ScPt₂Si [Cmcm], (131) face by r²SCAN → work function 4.28 eV